Simulation summary

Crystal & Space group & System & Theory & Remark & Enthalpy relative to the P42/mnm structure [meV/atom] \\
\hline
CSe2 & Pa-3 & at 2 GPa & PBEsol & doubtful: it includes the strain energy of another functional's geometry & -16.20 \\
CS$_{2}$ & Cmce, #64 & 1.5 GPa & r²SCAN+D3(BJ) & - & -21.32 \\
CTe2 & Cmce & at 2 GPa & HISS & doubtful: it includes the strain energy of another functional's geometry & -35.40 \\